DFT results

formula  space group  theory  calculated energy gap [eV]
NbZn2Al  P4/mmm  HSE06  0.00